CsRbPdHgI6 (space group P4/nmm) was studied in PBE, where its hole effective mass mh* harmonically averaged over directions equals 1.299 m_e and its ΔE vs. I-4m2 order equals -0.709 meV/atom.

CsRbBr8 (space group Pc, monoclinic) was studied in PBE (remark: doubtful), where its hole effective mass mh* harmonically averaged over directions equals 3.548 m_e.

Within optB86b-vdW, Pb2TiHfO6 (space group Amm2, orthorhombic) is found to have a hole effective mass mh* harmonically averaged over directions of 0.566 m_e.

Within PBEsol+D3(BJ), Mg4SnZnO6 (space group P2/m, monoclinic) is found to have a hole effective mass mh* harmonically averaged over directions of 1.722 m_e.

Within rev-vdW-DF2, Sr2ZrTiO6 (space group I4/m, tetragonal) (uniaxially strained by -0.75% along [110]) (remark: doubtful) is found to have a hole effective mass mh* harmonically averaged over directions of 1.899 m_e.

In2GaAlO6 (space group Cm, monoclinic) (under +3.38% shear between [100] and [010]) was studied in PBEsol (remark: doubtful: the differences between the cells may be largely numerical noise or rounding), where its hole effective mass mh* harmonically averaged over directions equals 6.707 m_e.

Within PBEsol, KScHf2O6 (space group Amm2, orthorhombic) is found to have a hole effective mass mh* harmonically averaged over directions of 1.793 m_e.

MgCdAlGa3Se8 (space group R3m, rhombohedral) was studied in LDA, where its hole effective mass mh* harmonically averaged over directions equals 0.623 m_e.